At the r2SCAN + SOC level, electron transport in CuIn3P2S2 [P-4m2] (remark: The undoped crystal's own electrons and holes change the coefficient by 10 μV/K or more up to 10¹⁸ per cm³ at 600 K and up to 10¹⁹ at 900 K, and the second set's often at heavier doping and lower temperature too. Those values hang on the gap, and on giving electrons and holes the same relaxation time. r2SCAN usually makes a gap too narrow. HSE06 gives these bands a gap of 1.02 eV) shows a Seebeck coefficient S at T = 900 K and doping concentration 1e+18 cm⁻³ of -147 uV/K, a Seebeck coefficient S at T = 900 K and doping concentration 1e+19 cm⁻³ of -142 uV/K and a Seebeck coefficient S at T = 900 K and doping concentration 1e+20 cm⁻³ of -75 uV/K.

At the HSE06 + SOC level, electrons in SrV2O2F8 [C2/m] (remark: The electrons are so heavy that they may hop rather than move in bands, which the calculation assumes) shows a Seebeck coefficient S at T = 900 K and doping concentration 1e+18 cm⁻³ of -848 uV/K, a Seebeck coefficient S at T = 900 K and doping concentration 1e+19 cm⁻³ of -650 uV/K, a Seebeck coefficient S at T = 900 K and doping concentration 1e+20 cm⁻³ of -451 uV/K and a Seebeck coefficient S at T = 900 K and doping concentration 1e+21 cm⁻³ of -250 uV/K.

According to r2SCAN + SOC, electron transport in pyrochlore La2Ti2O7 [Fd-3m] has a Seebeck coefficient S at T = 900 K and doping concentration 1e+18 cm⁻³ of -818 uV/K, a Seebeck coefficient S at T = 900 K and doping concentration 1e+19 cm⁻³ of -620 uV/K, a Seebeck coefficient S at T = 900 K and doping concentration 1e+20 cm⁻³ of -423 uV/K and a Seebeck coefficient S at T = 900 K and doping concentration 1e+21 cm⁻³ of -238 uV/K.

At the HSE06 + SOC level, hole-type charge carriers in BiSiTe3 [P-31m] shows a Seebeck coefficient S at T = 900 K and doping concentration 1e+18 cm⁻³ of -40 uV/K, a Seebeck coefficient S at T = 900 K and doping concentration 1e+19 cm⁻³ of 282 uV/K, a Seebeck coefficient S at T = 900 K and doping concentration 1e+20 cm⁻³ of 231 uV/K and a Seebeck coefficient S at T = 900 K and doping concentration 1e+21 cm⁻³ of 95 uV/K.

According to r2SCAN + SOC, electrons in ZnWO4 [P21/c] (remark: The undoped crystal's own electrons and holes change the coefficient by 10 μV/K or more up to 10¹⁸ per cm³ at 900 K, and the second set's often at heavier doping and lower temperature too. Those values hang on the gap, and on giving electrons and holes the same relaxation time. r2SCAN usually makes a gap too narrow. HSE06 gives these bands a gap of 2.03 eV) has a Seebeck coefficient S at T = 900 K and doping concentration 1e+18 cm⁻³ of -622 uV/K, a Seebeck coefficient S at T = 900 K and doping concentration 1e+19 cm⁻³ of -440 uV/K, a Seebeck coefficient S at T = 900 K and doping concentration 1e+20 cm⁻³ of -246 uV/K and a Seebeck coefficient S at T = 900 K and doping concentration 1e+21 cm⁻³ of -71 uV/K.

At the HSE06 + SOC level, hole-type charge carriers in perovskite RbCaH3 shows a Seebeck coefficient S at T = 900 K and doping concentration 1e+18 cm⁻³ of 904 uV/K, a Seebeck coefficient S at T = 900 K and doping concentration 1e+19 cm⁻³ of 706 uV/K, a Seebeck coefficient S at T = 900 K and doping concentration 1e+20 cm⁻³ of 507 uV/K and a Seebeck coefficient S at T = 900 K and doping concentration 1e+21 cm⁻³ of 310 uV/K.

At the r2SCAN + SOC level, hole-type charge carriers in barium magnesium titanium oxide BaMg2Ti2O7 [Imm2] shows a Seebeck coefficient S at T = 900 K and doping concentration 1e+18 cm⁻³ of 763 uV/K, a Seebeck coefficient S at T = 900 K and doping concentration 1e+19 cm⁻³ of 565 uV/K, a Seebeck coefficient S at T = 900 K and doping concentration 1e+20 cm⁻³ of 367 uV/K and a Seebeck coefficient S at T = 900 K and doping concentration 1e+21 cm⁻³ of 171 uV/K.

At the r2SCAN + SOC level, hole-type charge carriers in BN [Fmm2] shows a Seebeck coefficient S at T = 900 K and doping concentration 1e+18 cm⁻³ of 721 uV/K, a Seebeck coefficient S at T = 900 K and doping concentration 1e+19 cm⁻³ of 523 uV/K, a Seebeck coefficient S at T = 900 K and doping concentration 1e+20 cm⁻³ of 328 uV/K and a Seebeck coefficient S at T = 900 K and doping concentration 1e+21 cm⁻³ of 158 uV/K.

At the r2SCAN + SOC level, electrons in Li6O(PO4)Br [F-43m] shows a Seebeck coefficient S at T = 900 K and doping concentration 1e+18 cm⁻³ of -560 uV/K, a Seebeck coefficient S at T = 900 K and doping concentration 1e+19 cm⁻³ of -363 uV/K and a Seebeck coefficient S at T = 900 K and doping concentration 1e+20 cm⁻³ of -177 uV/K.

At the r2SCAN + SOC level, electrons in MgZnTe2 [R3m] shows a Seebeck coefficient S at T = 900 K and doping concentration 1e+18 cm⁻³ of -406 uV/K, a Seebeck coefficient S at T = 900 K and doping concentration 1e+19 cm⁻³ of -219 uV/K and a Seebeck coefficient S at T = 900 K and doping concentration 1e+20 cm⁻³ of -97 uV/K.

According to r2SCAN + SOC, holes in Ge2TeS2 [Cc] has a Seebeck coefficient S at T = 900 K and doping concentration 1e+18 cm⁻³ of 714 uV/K, a Seebeck coefficient S at T = 900 K and doping concentration 1e+19 cm⁻³ of 522 uV/K, a Seebeck coefficient S at T = 900 K and doping concentration 1e+20 cm⁻³ of 325 uV/K and a Seebeck coefficient S at T = 900 K and doping concentration 1e+21 cm⁻³ of 140 uV/K.

According to r2SCAN + SOC, electron transport in Ba-Zn-Bi compound Ba2ZnBi2 [Ibam] (remark: The undoped crystal's own electrons and holes change the coefficient by 10 μV/K or more up to 10²⁰ per cm³ at 300 K, up to 10²⁰ at 600 K and up to 10²¹ at 900 K, and the second set's often at heavier doping and lower temperature too. Those values, of which some even have their sign reversed, hang on the overlap, and on giving electrons and holes the same relaxation time. r2SCAN can close a real gap. HSE06 gives these bands no gap) has a Seebeck coefficient S at T = 900 K and doping concentration 1e+18 cm⁻³ of 17 uV/K, a Seebeck coefficient S at T = 900 K and doping concentration 1e+19 cm⁻³ of 14 uV/K, a Seebeck coefficient S at T = 900 K and doping concentration 1e+20 cm⁻³ of -21 uV/K and a Seebeck coefficient S at T = 900 K and doping concentration 1e+21 cm⁻³ of -103 uV/K.

At the r2SCAN + SOC level, electron transport in Al4SiO8 [C2/m] shows a Seebeck coefficient S at T = 900 K and doping concentration 1e+18 cm⁻³ of -524 uV/K, a Seebeck coefficient S at T = 900 K and doping concentration 1e+19 cm⁻³ of -328 uV/K and a Seebeck coefficient S at T = 900 K and doping concentration 1e+20 cm⁻³ of -148 uV/K.

According to r2SCAN + SOC, holes in cotunnite-type CaH2 [Pnma] has a Seebeck coefficient S at T = 900 K and doping concentration 1e+18 cm⁻³ of 780 uV/K, a Seebeck coefficient S at T = 900 K and doping concentration 1e+19 cm⁻³ of 582 uV/K, a Seebeck coefficient S at T = 900 K and doping concentration 1e+20 cm⁻³ of 384 uV/K and a Seebeck coefficient S at T = 900 K and doping concentration 1e+21 cm⁻³ of 190 uV/K.

According to HSE06 + SOC, electron transport in Zn2GaO2N [Cmc21] has a Seebeck coefficient S at T = 900 K and doping concentration 1e+18 cm⁻³ of -447 uV/K, a Seebeck coefficient S at T = 900 K and doping concentration 1e+19 cm⁻³ of -254 uV/K and a Seebeck coefficient S at T = 900 K and doping concentration 1e+20 cm⁻³ of -96 uV/K.

At the r2SCAN + SOC level, electron transport in strontium cerium oxide Sr2CeO4 [Pbam] (remark: The electrons are so heavy that they may hop rather than move in bands, which the calculation assumes) shows a Seebeck coefficient S at T = 900 K and doping concentration 1e+18 cm⁻³ of -884 uV/K, a Seebeck coefficient S at T = 900 K and doping concentration 1e+19 cm⁻³ of -686 uV/K, a Seebeck coefficient S at T = 900 K and doping concentration 1e+20 cm⁻³ of -488 uV/K and a Seebeck coefficient S at T = 900 K and doping concentration 1e+21 cm⁻³ of -288 uV/K.

According to r2SCAN + SOC, electrons in LaAgTiO4 [P4/nmm] has a Seebeck coefficient S at T = 900 K and doping concentration 1e+18 cm⁻³ of -595 uV/K, a Seebeck coefficient S at T = 900 K and doping concentration 1e+19 cm⁻³ of -397 uV/K and a Seebeck coefficient S at T = 900 K and doping concentration 1e+20 cm⁻³ of -204 uV/K.

According to r2SCAN + SOC, electrons in Bi2P4O13 [C2/c] has a Seebeck coefficient S at T = 900 K and doping concentration 1e+18 cm⁻³ of -755 uV/K, a Seebeck coefficient S at T = 900 K and doping concentration 1e+19 cm⁻³ of -556 uV/K, a Seebeck coefficient S at T = 900 K and doping concentration 1e+20 cm⁻³ of -358 uV/K and a Seebeck coefficient S at T = 900 K and doping concentration 1e+21 cm⁻³ of -162 uV/K.

According to r2SCAN + SOC, holes in La2ReO5 [I4/m] (remark: The undoped crystal's own electrons and holes change the coefficient by 10 μV/K or more up to 10¹⁹ per cm³ at 900 K, and the second set's often at heavier doping and lower temperature too. Those values hang on the gap, and on giving electrons and holes the same relaxation time. r2SCAN usually makes a gap too narrow. HSE06 gives these bands a gap of 1.98 eV) has a Seebeck coefficient S at T = 900 K and doping concentration 1e+18 cm⁻³ of 457 uV/K, a Seebeck coefficient S at T = 900 K and doping concentration 1e+19 cm⁻³ of 586 uV/K, a Seebeck coefficient S at T = 900 K and doping concentration 1e+20 cm⁻³ of 401 uV/K and a Seebeck coefficient S at T = 900 K and doping concentration 1e+21 cm⁻³ of 198 uV/K.

At the HSE06 + SOC level, hole-type charge carriers in norsethite BaMg(CO3)2 [R-3c] shows a Seebeck coefficient S at T = 900 K and doping concentration 1e+18 cm⁻³ of 769 uV/K, a Seebeck coefficient S at T = 900 K and doping concentration 1e+19 cm⁻³ of 571 uV/K, a Seebeck coefficient S at T = 900 K and doping concentration 1e+20 cm⁻³ of 374 uV/K and a Seebeck coefficient S at T = 900 K and doping concentration 1e+21 cm⁻³ of 186 uV/K.

According to r2SCAN + SOC, hole-type charge carriers in rhombohedral DyOF has a Seebeck coefficient S at T = 900 K and doping concentration 1e+18 cm⁻³ of 813 uV/K, a Seebeck coefficient S at T = 900 K and doping concentration 1e+19 cm⁻³ of 615 uV/K, a Seebeck coefficient S at T = 900 K and doping concentration 1e+20 cm⁻³ of 416 uV/K and a Seebeck coefficient S at T = 900 K and doping concentration 1e+21 cm⁻³ of 218 uV/K.

At the HSE06 + SOC level, hole-type charge carriers in magnesium niobium oxide MgNb2O6 [Pbcn] shows a Seebeck coefficient S at T = 900 K and doping concentration 1e+18 cm⁻³ of 855 uV/K, a Seebeck coefficient S at T = 900 K and doping concentration 1e+19 cm⁻³ of 657 uV/K, a Seebeck coefficient S at T = 900 K and doping concentration 1e+20 cm⁻³ of 458 uV/K and a Seebeck coefficient S at T = 900 K and doping concentration 1e+21 cm⁻³ of 261 uV/K.

According to r2SCAN + SOC, holes in LuRh3C [Pm-3m] (remark: The undoped crystal's own electrons and holes change the coefficient by 10 μV/K or more up to 10²⁰ per cm³ at 300 K, up to 10²¹ at 600 K and up to 10²¹ at 900 K, and the second set's often at heavier doping and lower temperature too. Those values, of which some even have their sign reversed, hang on the overlap, and on giving electrons and holes the same relaxation time. r2SCAN can close a real gap. HSE06 gives these bands no gap) has a Seebeck coefficient S at T = 900 K and doping concentration 1e+18 cm⁻³ of 14 uV/K, a Seebeck coefficient S at T = 900 K and doping concentration 1e+19 cm⁻³ of 14 uV/K, a Seebeck coefficient S at T = 900 K and doping concentration 1e+20 cm⁻³ of 20 uV/K and a Seebeck coefficient S at T = 900 K and doping concentration 1e+21 cm⁻³ of 70 uV/K.

According to r2SCAN + SOC, electron transport in perovskite HgTiO3 [R-3c] has a Seebeck coefficient S at T = 900 K and doping concentration 1e+18 cm⁻³ of -580 uV/K, a Seebeck coefficient S at T = 900 K and doping concentration 1e+19 cm⁻³ of -384 uV/K, a Seebeck coefficient S at T = 900 K and doping concentration 1e+20 cm⁻³ of -208 uV/K and a Seebeck coefficient S at T = 900 K and doping concentration 1e+21 cm⁻³ of -140 uV/K.